formula	system	theory	remark	result
amorphous Ga-Zn-O with Ga:Zn = 1:5	O atom (bonded to 4 Zn; 3.23 Å from the defect) at an O vacancy (charge +2; the missing O was bonded to 4 Zn; nearest metals Zn at 2.1 Å, Zn at 2.6 Å, Zn at 2.7 Å, Zn at 2.8 Å and Zn at 3.4 Å)	HSE06 on r2SCAN geometries	such values missed their lab check; a learned potential made the glass	¹⁷O QCC (C_Q) 1.72 MHz
amorphous In-Zn-O with In:Zn = 2:1	O atom (bonded to 2 In and 2 Zn at 1.99 to 2.17 Å), defect-free, quenched sample 6	r2SCAN	such values missed their lab check; a learned potential made the glass	¹⁷O QCC (C_Q) -2.16 MHz; quadrupolar asymmetry 0.86
amorphous Ga2O3	O atom (bonded to 3 Ga; 3.90 Å from the defect) at an O vacancy holding one H (charge -1; as H on metal; the missing O was bonded to 3 Ga; nearest metals Ga at 1.6 Å, Ga at 1.9 Å, Ga at 2.1 Å, Ga at 3.2 Å and Ga at 3.4 Å)	HSE06 on r2SCAN geometries	such values missed their lab check; a learned potential made the glass; metals trap two of the electrons	¹⁷O QCC (C_Q) 6.53 MHz
amorphous In-Zn-O with In:Zn = 5:1	O atom (bonded to 3 In at 2.03 to 2.17 Å), defect-free, quenched sample 5	r2SCAN	such values missed their lab check; a learned potential made the glass	¹⁷O QCC (C_Q) 5.45 MHz; quadrupolar asymmetry 0.41
amorphous 3:2:1 indium-gallium-zinc oxide	O atom (bonded to 2 In and 2 Ga; 3.36 Å from the defect) at an O vacancy holding one H (charge -1; as H on metal; the missing O was bonded to 1 In, 1 Ga and 1 Zn; nearest metals In at 1.7 Å, Ga at 1.8 Å, Ga at 2.7 Å, Ga at 3.1 Å and In at 3.7 Å)	HSE06 on r2SCAN geometries	such values missed their lab check; a learned potential made the glass; metals trap two of the electrons, and in HSE06 such forms are almost never as stable as charge +1; includes a lasting rearrangement of the glass	¹⁷O QCC (C_Q) 4.05 MHz
amorphous 1:3:2 indium-gallium-zinc oxide	O atom (bonded to 2 Ga and 1 Zn; 2.84 Å from the defect) at an O vacancy with one H 3.8 Å away (charge -1; as H on metal; the missing O was bonded to 3 Ga; the metals nearest to the vacant site are Ga at 1.4 Å, In at 2.1 Å, Zn at 2.4 Å, Ga at 3.3 Å and Ga at 3.4 Å)	HSE06 on r2SCAN geometries	such values missed their lab check; a learned potential made the glass; metals trap two of the electrons, and in HSE06 such forms are almost never as stable as charge +1	¹⁷O QCC (C_Q) 5.50 MHz
amorphous 4:1:1 indium-gallium-zinc oxide	O atom (neighbours Ga at 1.91 Å (which has 3 O), Zn at 2.06 Å (4 O), In at 2.11 Å (5 O), In at 2.34 Å (6 O); 3.21 Å from the defect) at interstitial H (charge -1; as H on metal; nearest metals Ga at 1.6 Å, Zn at 1.8 Å, In at 2.5 Å, Zn at 2.7 Å and Ga at 3.1 Å)	HSE06 on r2SCAN geometries	such values missed their lab check; a learned potential made the glass; usually not the lowest form at this charge; includes a lasting rearrangement of the glass	¹⁷O QCC (C_Q) 2.76 MHz; quadrupolar asymmetry 0.74
amorphous 1:2:1 indium-gallium-zinc oxide	O atom (bonded to 1 In and 2 Ga at 1.85 to 2.11 Å), defect-free, quenched sample 7	HSE06 on r2SCAN geometries	such values missed their lab check; a learned potential made the glass	¹⁷O QCC (C_Q) 5.00 MHz
amorphous Ga-Zn-O with Ga:Zn = 1:2	O atom (bonded to 1 Ga and 3 Zn; 3.79 Å from the defect) at an O vacancy (charge +2; the missing O was bonded to 2 Ga and 2 Zn; nearest metals Zn at 2.1 Å, Ga at 2.5 Å, Ga at 2.6 Å, Ga at 2.6 Å and Zn at 2.7 Å)	r2SCAN	such values missed their lab check; a learned potential made the glass	¹⁷O QCC (C_Q) -2.00 MHz; quadrupolar asymmetry 0.52
amorphous In-Ga-O with In:Ga = 1:1	O atom (bonded to 2 In and 1 Ga; 3.41 Å from the defect) at an O vacancy holding one H (charge +1; as H on metal; the missing O was bonded to 3 In and 1 Ga; nearest metals In at 2.0 Å, In at 2.1 Å, Ga at 2.4 Å, In at 2.6 Å and In at 3.8 Å)	LAK on r2SCAN geometries	such values missed their lab check; a learned potential made the glass	¹⁷O QCC (C_Q) 4.59 MHz
amorphous In-Ga-Zn oxide (In:Ga:Zn = 2:1:3)	O atom (bonded to 2 Ga and 1 Zn; 3.54 Å from the defect) at an O vacancy holding one H (charge +1; as H on metal; the missing O was bonded to 2 In and 2 Zn; nearest metals Zn at 2.0 Å, In at 2.1 Å, In at 2.4 Å, Zn at 2.5 Å and Zn at 3.5 Å)	HSE06 on r2SCAN geometries	such values missed their lab check; a learned potential made the glass	¹⁷O QCC (C_Q) -4.38 MHz
amorphous In-Ga-O with In:Ga = 1:2	O atom (bonded to 1 In and 2 Ga at 1.80 to 2.39 Å), defect-free, quenched sample 6	r2SCAN	such values missed their lab check; a learned potential made the glass	¹⁷O QCC (C_Q) 4.99 MHz; quadrupolar asymmetry 0.46